{"compound": "C", "space_group": "Fd3̄m, cubic", "system": "Li_C center, charge -1, spin 1, about Cs symmetry, nucleus: C with 3 C at 1.49 Å and 1 Li at 1.81 Å, with the most spin, mean of 2 alike", "method": "r2SCAN on HSE06 geometries", "net spin within the atom's Voronoi cell [electrons]": 0.448}
{"compound": "zinc-blende GaP", "system": "(Va_P–Hᵢ) defect complex, charge +1, spin 1/2, about Cs symmetry, nucleus: P with 4 Ga at 2.35 to 2.38 Å, 2.37 Å from the atom with the most spin, mean of 2 alike", "method": "PBEsol on HSE06 geometries", "remark": "this charge is never the stable one", "net spin within the atom's Voronoi cell [electrons]": 0.026}
{"compound": "wurtzite AlN", "space_group": "P6₃mc, hexagonal", "system": "Sb_N center, charge +1, spin 1/2, about C3v symmetry, nucleus: Al with 4 N at 1.85 to 1.95 Å and 1 Al at 2.61 Å, 4.73 Å from the atom with the most spin, mean of 3 alike", "method": "r2SCAN on HSE06 geometries", "net spin within the atom's Voronoi cell [electrons]": 0.007}
{"compound": "ZrSiO₄", "space_group": "I4₁/amd, tetragonal", "system": "(Hᵢ–Hᵢ) defect complex, charge +1, spin 1/2, about C1 symmetry, nucleus: Zr with 8 O at 2.16 to 2.49 Å, with the most spin", "method": "PBEsol on HSE06 geometries", "remark": "this charge is never the stable one", "net spin within the atom's Voronoi cell [electrons]": 0.518}
{"compound": "rutile SnO2", "space_group": "P42/mnm", "system": "Ni on Sn's site, charge -1, spin 3/2, about D2h symmetry, nucleus: Sn with 6 O at 2.05 to 2.09 Å, 3.67 Å from the atom with the most spin, mean of 4 alike", "method": "r2SCAN on HSE06 geometries", "remark": "the ground state is unsure", "net spin within the atom's Voronoi cell [electrons]": 0.001}
{"compound": "ZrHfO₄", "space_group": "Pc, monoclinic", "system": "(Ti_Hf–Hᵢ) defect complex, polar orthorhombic phase, Hf and Zr in alternate (001) planes, charge -2, spin 1/2, about C1 symmetry, nucleus: Ti with 7 O at 2.05 to 2.51 Å, part of the defect and with the most spin", "method": "HSE06", "net spin within the atom's Voronoi cell [electrons]": 0.917, "integrated s spin density inside the atomic PAW sphere [electrons]": 0.005, "atomic p spin population ρp (PAW sphere) [electrons]": 0.006, "atomic d spin population ρd (PAW sphere) [electrons]": 0.884}
{"compound": "tetragonal TiSrO₃", "space_group": "I4/mcm, tetragonal", "system": "Ir_Ti center, charge +1, spin 1, about C1 symmetry, nucleus: Ir with 6 O at 1.88 to 1.98 Å, part of the defect and with the most spin", "method": "DD-PBE0 on HSE06 geometries", "remark": "some of the distortion may be the host's own", "net spin within the atom's Voronoi cell [electrons]": 1.127}
{"compound": "3C-SiC", "system": "Sc_Si center, 3C polytype, charge 0, spin 1/2, about C3v symmetry, nucleus: Si with 4 C at 1.88 to 1.89 Å, 3.57 Å from the atom with the most spin, mean of 3 alike", "method": "r2SCAN on HSE06 geometries", "net spin within the atom's Voronoi cell [electrons]": 0.000}
{"compound": "beta-Si₃N₄", "system": "(Mg_Si–Oᵢ) defect complex, charge -1, spin 1/2, about Cs symmetry, nucleus: Si with 4 N at 1.71 to 1.79 Å, 2.5 Å from the atom with the most spin, mean of 2 alike", "method": "HSE06", "net spin within the atom's Voronoi cell [electrons]": 0.009, "atomic p spin population ρp (PAW sphere) [electrons]": 0.002, "atomic d spin population ρd (PAW sphere) [electrons]": 0.004}
{"compound": "HfSiO4", "space_group": "I41/amd", "system": "P on Si's site next to Ti on Hf's site, charge -3, spin 1, about C1 symmetry, nucleus: Si with 4 O at 1.60 to 1.63 Å, 3.49 Å from the atom with the most spin", "method": "DD-PBE0 on HSE06 geometries", "net spin within the atom's Voronoi cell [electrons]": 0.005}
{"compound": "cubic Y₂O₃", "system": "(F_O–Va_O) defect complex, charge 0, spin 1/2, about C1 symmetry, nucleus: Y with 6 O at 2.24 to 2.36 Å, 3.76 Å from the atom with the most spin", "method": "DD-PBE0 on HSE06 geometries", "net spin within the atom's Voronoi cell [electrons]": 0.097}
{"compound": "A-La₂O₃", "system": "(Y_La–Hᵢ) defect complex, charge 0, spin 1/2, about Cs symmetry, nucleus: Y with 7 O at 2.24 to 2.74 Å, part of the defect, 4.8 Å from the atom with the most spin", "method": "r2SCAN on HSE06 geometries", "remark": "this charge is never the stable one", "net spin within the atom's Voronoi cell [electrons]": 0.003}
{"compound": "wurtzite GaN", "space_group": "P6₃mc, hexagonal", "system": "(Mn_Ga–Va_N) defect complex, charge +3, spin 2, about Cs symmetry, nucleus: Mn with 3 N at 1.88 to 1.91 Å, part of the defect and with the most spin", "method": "PBEsol on HSE06 geometries", "net spin within the atom's Voronoi cell [electrons]": 3.589}
{"compound": "monoclinic HfO₂", "system": "(In_Hf–Cuᵢ) defect complex, charge +1, spin 1/2, about C1 symmetry, nucleus: Hf with 7 O at 2.04 to 2.25 Å, 3.78 Å from the atom with the most spin", "method": "r2SCAN on HSE06 geometries", "net spin within the atom's Voronoi cell [electrons]": 0.003}
{"compound": "m-ZrO₂", "system": "(Nb_Zr–Va_O) defect complex, charge -2, spin 1/2, on the O site with 4 Zr at a mean 2.21 Å, about C1 symmetry, nucleus: Zr with 6 O at 2.11 to 2.24 Å, 3.12 Å from the atom with the most spin", "method": "r2SCAN on HSE06 geometries", "net spin within the atom's Voronoi cell [electrons]": 0.009}
{"compound": "α-Ge", "system": "Mn_Ge center, at the measured lattice, charge -2, spin 5/2, about Td symmetry, nucleus: Ge with 4 Ge at 2.43 to 2.46 Å, 3.99 Å from the atom with the most spin, mean of 12 alike", "method": "HSE06", "net spin within the atom's Voronoi cell [electrons]": 0.012, "integrated s spin density inside the atomic PAW sphere [electrons]": 0.004, "atomic p spin population ρp (PAW sphere) [electrons]": 0.004}
{"compound": "diamond cubic Si", "space_group": "Fd-3m", "system": "Ge on Si's site next to Se on Si's site, charge +1, spin 1/2, about C3v symmetry, nucleus: Si with 3 Si at 2.34 to 2.35 Å and 1 Se at 2.51 Å, 4.21 Å from the atom with the most spin, mean of 3 alike", "method": "PBEsol on HSE06 geometries", "remark": "probably depends on the cell's size", "net spin within the atom's Voronoi cell [electrons]": 0.087}
{"compound": "zinc-blende SiGe", "space_group": "F-43m", "system": "Sn on Ge's site next to a vacancy of Si, an ordered alloy, charge -1, spin 1/2, about Cs symmetry, nucleus: Sn with 3 Si at 2.73 Å and 3 Ge at 2.94 to 3.02 Å, part of the defect, 3.02 Å from the atom with the most spin", "method": "HSE06", "remark": "sensitive to the k-mesh", "net spin within the atom's Voronoi cell [electrons]": -0.006, "integrated s spin density inside the atomic PAW sphere [electrons]": -0.007, "atomic p spin population ρp (PAW sphere) [electrons]": -0.022, "atomic d spin population ρd (PAW sphere) [electrons]": 0.019}
{"compound": "ZnGaInO₄", "space_group": "P2/m, monoclinic", "system": "(Al_Zn–Li_Zn) defect complex, Ga and Zn ordered in rows, charge +1, spin 1/2, about C1 symmetry, nucleus: Ga with 5 O at 1.87 to 2.12 Å, 1.92 Å from the atom with the most spin", "method": "PBEsol on HSE06 geometries", "net spin within the atom's Voronoi cell [electrons]": -0.007}
{"compound": "α-Al2O3", "space_group": "R-3c", "system": "Mn on Al's site, charge 0, spin 2, about C1 symmetry, nucleus: Al with 6 O at 1.85 to 1.97 Å, 2.81 Å from the atom with the most spin", "method": "r2SCAN on HSE06 geometries", "net spin within the atom's Voronoi cell [electrons]": 0.002}
{"compound": "zinc-blende GaAs", "space_group": "F-43m", "system": "Se on As's site next to a vacancy of Ga, charge -1, spin 1/2, about Cs symmetry, nucleus: Se with 3 Ga at 2.48 Å, part of the defect, 3.8 Å from the atom with the most spin", "method": "DD-PBE0 on HSE06 geometries", "remark": "probably depends on the cell's size", "net spin within the atom's Voronoi cell [electrons]": 0.006}
{"compound": "rutile TiO₂", "space_group": "P4₂/mnm, tetragonal", "system": "Y_Ti center, charge 0, spin 1/2, about C1 symmetry, nucleus: O with 3 Ti at 1.92 to 2.05 Å, 2.75 Å from the atom with the most spin", "method": "r2SCAN on HSE06 geometries", "net spin within the atom's Voronoi cell [electrons]": 0.031}
{"compound": "periclase (MgO)", "system": "(Ga_Mg–N_O) defect complex, charge +1, spin 1/2, about C2v symmetry, nucleus: Mg with 5 O at 2.04 to 2.13 Å and 1 N at 2.17 Å, 2.17 Å from the atom with the most spin, mean of 4 alike", "method": "PBEsol on HSE06 geometries", "net spin within the atom's Voronoi cell [electrons]": 0.012}
{"compound": "bixbyite In₂O₃", "system": "(Hf_In–Fᵢ) defect complex, charge +1, spin 1/2, on the In site with 6 O at a mean 2.19 Å, about C1 symmetry, nucleus: In with 6 O at 2.11 to 2.34 Å, 2.34 Å from the atom with the most spin", "method": "DD-PBE0 on HSE06 geometries", "remark": "a lower, rearranged state exists", "net spin within the atom's Voronoi cell [electrons]": -0.003}